Computed values

Task: estimate the DFT (r2SCAN) result for cubic HgPb7 [Fm-3m, cubic].
Answer: ratio of the second-greatest to the greatest of the three principal plasma energies 1, share of sunlight that a flat surface absorbs 21 %, transmittance of daylight through a film 10 nm thick 15 %, plasmonic quality −ε1/ε2 at 532 nm 0.77, reflectance at 532 nm 72 % and contrast of the reflectance between polarisations at 532 nm 0 points

Q: What does DFT (r2SCAN) give for orthorhombic MgCrB4 [Pbam, orthorhombic]?
A: The largest atomic moment is 1.85 μB, the magnetisation is 0.00 T and the lead of parallel spins over the best other order is -184 meV per magnetic atom.

Task: estimate the DFT (r2SCAN) result for hexagonal ScCuGe (20-21) [P-62m, hexagonal].
Answer: work function 4.0 eV

Task: estimate the DD-r²SCANH with spin-orbit coupling result for tetragonal zinc cyanamide [I-42d, tetragonal].
Answer: excess of the least direct gap over the band gap by DD-r2SCANH 0.43 eV

Task: estimate the r²SCAN+U result for GdCrF6 [R-3].
Answer: highest vibration at Γ, without the longitudinal shift 609 cm⁻¹, share of the strongest infrared line in the strength of all 50 %, strength of the strongest infrared line 1452 km/mol per formula unit, strength per volume of all the infrared lines 23.99 km/mol per Å³ and frequency of the strongest infrared line 498 cm⁻¹

Q: What does DFT (r2SCAN) give for monoclinic Sr3IrO6 [P2_1/c, monoclinic]?
A: The shear modulus is 48 GPa and the Young's modulus is 126 GPa.

Q: What does the Boltzmann equation for a metal (r²SCAN, scaled by Ziman's formula, with PBEsol's spin-orbit correction) give for cubic Sc3CBi [Pm-3m, cubic]?
A: The phonon-limited resistivity at 77 K by Ziman's formula in r2SCAN, with any correction for spin-orbit coupling is 5.42 μΩ cm.

Q: What does DFT (r2SCAN) give for Mg3Si9B36C [R3m]?
A: The energy of formation is -0.1 eV/atom.

Q: What does DFT (r2SCAN) give for tetragonal MnFe3Al4 (1 1 0) [P4/mmm, tetragonal]?
A: The surface energy is 1.8 J/m2.

Q: What does r²SCAN with spin-orbit coupling give for In2GeTe [I-42d]?
A: The band gap by r2SCAN with spin-orbit coupling is 0.10 eV.

Task: estimate the DFT (r2SCAN) result for In3SnO6 [R-3].
Answer: bulk modulus 152 GPa

Q: What does r²SCAN's bands fitted to HSE06's (with spin-orbit coupling) give for orthorhombic Na2Ga2GeS6 [Fdd2, orthorhombic]?
A: The band gap of the bands used, in HSE06 with spin-orbit coupling is 3.85 eV.